Calculated properties

Ga3P2As (C222); GGA-PBEsol; formation energy -0.35 eV per atom
TiAlO3 (R3c); DFT-LDA; density ρ 4.435 g/cm3; average nearest-neighbor distance 1.881 angstrom; cell parameter a 4.913 angstrom; c lattice constant 13.20 angstrom; mean distance d_avg of the 6 nearest atoms from the Ti site 2.021 angstrom
Cd2InGa3O8 (R-3m); GGA-PBE; average electron effective mass 0.19 m_0
SnSSe, sheet; PBE+D3; average electron effective mass 0.34 m_0
IrNiGe2 (P21/m); PET-OMat-S (machine-learned potential); formation energy -0.32 eV per atom
Hf3Ta2Se8Te2 (P3m1); MS2; density of states N(E) averaged over approximately E_F ± 0.4 eV 0.364 states/eV per atom
Sr3HfSn2O9 (Cmmm); GGA-PBEsol; calculated direct band gap 2.925 eV
PtCdPb (P-43m); PW91 (remark: doubtful: it includes the strain energy of another functional's geometry); relative energy vs. F-43m ordering 35.28 meV atom⁻¹
ScAlO3 (R3c), +3% (0001) biaxial strain, out-of-plane dimension fixed; HSEsol; calculated direct band gap 6.404 eV
Sc2CO (P-6m2); GGA-PBE (remark: without LO-TO splitting); highest optical phonon frequency at Γ 523 1/cm
W3MoS8 (P-6m2), -0.5% uniaxial strain along [1-100]; PBE+D3(BJ); cell parameter a 3.142 angstrom; c lattice constant 24.27 angstrom; density ρ 7.212 g/cm3; average nearest-neighbor distance 2.402 angstrom; min. S–1NN distance 2.396 angstrom; longest S–neighbour distance in the first coordination sphere 2.407 angstrom
Sr2TiNbO6 (P4/mmm), -2.4% axial strain in the [001] direction; PET-MAD-S 1.6 (machine-learned potential); V/N 12.4 Å3/atom
Mg2SnSe3 (Immm); MACE-MPA-0+D3(BJ) (machine-learned potential); V/N 22.5 Å3/atom
Li2GaAlGe2 (R3m); GGA-PBEsol; V/N 17.9 Å3/atom
galena (PbS), ε_biax = +2.25% in the (001) plane; GGA-PBE; E(ε) − E(0) 10.30 meV atom⁻¹; mean biaxial stress (tension positive) 2.667 GPa
Ag2TaNbO6 (C2/c); HSE06@PBE; calculated band-gap energy 3.90 eV